Q: What does r2SCAN-D4//ωB97X-D3(BJ) give for the gas-phase dissociative electron attachment e⁻ + SiMe3(dmp) → SiMe2(dmp) + CH3⁻ (dmp: 3-dimethylaminopropyl) (remark: not checked against measurements)?
A: The thermochemical threshold Eth(0 K) is 3.70 eV.

Q: What does ωB97M-V//ωB97X-D3(BJ) give for the gas-phase dissociative ionization e⁻ + TiCp(NMe2) → TiCp⁺ + NMe2 + 2 e⁻ (remark: not checked against measurements)?
A: The thermochemical threshold Eth(0 K) is 9.08 eV.

Q: What does PBE0-D3(BJ)//ωB97X-D3(BJ) give for the gas-phase dissociative ionization e⁻ + CoCl(tmeda) → CoCl⁺ + tmeda + 2 e⁻ (tmeda: tetramethylethylenediamine) (remark: not checked against measurements)?
A: The thermochemical threshold Eth(0 K) is 10.73 eV.

Q: What does r2SCAN-D4//ωB97X-D3(BJ) give for the gas-phase ion-pair formation e⁻ + GaMe(nPr) → Ga(nPr)⁺ + CH3⁻ + e⁻ (remark: not checked against measurements)?
A: The thermochemical threshold Eth(0 K) is 8.76 eV.